DFT results

Task: estimate the WC result for Ga2GeO5 (space group #63) (remark: doubtful: it includes the strain energy of another functional's geometry).
Answer: heat of formation -1.76 eV per atom

Q: What does DFT-PBEsol give for BaSrRhGe (space group #160)?
A: The atomic volume is 33.9 Å³/atom.

Q: What does DFT (r2SCAN) give for Mn2Pd4InSn (space group R-3m) (spins alternating (0001) planes)?
A: The DOS within ~0.4 eV of EF is 0.358 states/eV per atom and the max. atomic spin moment ms is 4.066 Bohr magnetons.

Task: estimate the SCAN result for MgZr3N (space group Pm-3m).
Answer: DOS within ~0.2 eV of EF 0.477 states/eV per atom